Ta₄N₃ [#139], Fe-for-N substitution (Fe_{N}), B1-derived structure with ordered vacancies, energetically preferred inequivalent site by r²SCAN -> Fe Bader charge -1.75 e, Fe magnetic moment 0 Bohr magnetons, relaxation volume ΔV_rel 10.8 Å³, closest Fe-Ta contact 2.25 Å
TaC [#225], diffusion of interstitial Fe by r²SCAN -> QTAIM (Bader) net atomic charge of Fe at the saddle point -0.01 e, m_Fe at the TS 0 Bohr magnetons, relaxation volume ΔV_rel at the transition state 17.1 Å³, minimum Fe-C distance at the transition state 1.81 Å, minimum Fe-Ta distance at the transition state 2.00 Å